DFT results

compound	symmetry	case	method	remark	result
tetragonal As1 Y1 Zr1	P4/nmm	point defect Bi$_\text{As}$, on 1 of 8 sublattice sites	PBEsol	-	density of states within about 0.4 eV of the Fermi level 0.803 states/eV per atom
ε-Fe$_5$Al$_8$	-	point defect Bi$_\text{Fe}$ (13-fold site), on 1 of 10 sublattice sites	PBEsol	-	density of states within about 0.4 eV of the Fermi level 0.643 states/eV per atom; spin polarisation near the Fermi level -37.43 %; net spin moment of the cell 9.911 μB; largest spin moment on one atom 1.705 μB
Ca3Ga5	P21/m	-	PBEsol	-	density of states within about 0.4 eV of the Fermi level 0.329 states/eV per atom
tetragonal S1 Se3 Zr4	I4mm	-	GFN1-xTB (tight binding)	doubtful: it relaxed to a cell whose proportions differ from the given one's by over 8%	density of states within about 0.4 eV of the Fermi level 3.599 states/eV per atom
tetragonal Co1 Cu1 Ni6	P4/mmm	point defect Pd$_\text{Ni}$ (next to 4 Co and 8 Ni), on 1 of 24 sublattice sites	r2SCAN+rVV10	-	density of states within about 0.4 eV of the Fermi level 0.981 states/eV per atom; spin polarisation near the Fermi level -70.28 %; net spin moment of the cell 23.32 μB; largest spin moment on one atom 2.062 μB
tetragonal Al4 Ni3 Pt1	I4/mmm	point defect Ni$_\text{Pt}^{0}$, 32-atom supercell	vdW-DF-cx	-	density of states within about 0.4 eV of the Fermi level 0.428 states/eV per atom
SrAuP	Pmmm	-	PBEsol	-	density of states within about 0.4 eV of the Fermi level 0.253 states/eV per atom
rhombohedral S2 Se2 Ta1 W1	R3m	point defect Va$_\text{S}^{0}$ (next to 3 W), 24-atom supercell	r2SCAN	-	density of states within about 0.4 eV of the Fermi level 0.368 states/eV per atom
CaAu2GaGe	P4/nmm	neutral Au-on-Ca antisite, 30-atom cell	r2SCAN+SOC	-	density of states within about 0.4 eV of the Fermi level 0.389 states/eV per atom
Hf3Ti7Ga3Sb3	P-62m	In substituting for Sb, 1 in 6	vdW-DF3-opt1	-	density of states within about 0.4 eV of the Fermi level 0.779 states/eV per atom
trigonal Nb6 S8 Sn1	P$\bar{3}$	point defect Va$_\text{S}^{0}$ (6-fold site), 30-atom supercell	vdW-DF-cx	doubtful	density of states within about 0.4 eV of the Fermi level 0.337 states/eV per atom
tetragonal Al5 S8 Zn1	I$\bar{4}$m2	point defect Va$_\text{Al}^{0}$ (4-fold site), 28-atom supercell	r2SCAN	-	density of states within about 0.4 eV of the Fermi level 0.211 states/eV per atom
Y5TaNbO12	C2	-	SOGGA	-	density of states within about 0.4 eV of the Fermi level 0.078 states/eV per atom
B2 RhAl	Pm-3m	Ru substituting for Al, 6.25% Ru	r2SCAN+SOC	-	density of states within about 0.4 eV of the Fermi level 0.368 states/eV per atom; largest orbital moment on one atom, in size 0.094 μB
tetragonal Al3 Ge1 Pt4 Y2	P$\bar{4}$m2	point defect Ge$_\text{i}^{0}$, 30-atom supercell	r2SCAN+SOC	-	density of states within about 0.4 eV of the Fermi level 0.432 states/eV per atom
Sr2NiZn2P3	P63/mmc	Zr substituting for Sr, 1 in 12	r2SCAN+rVV10	-	density of states within about 0.4 eV of the Fermi level 0.232 states/eV per atom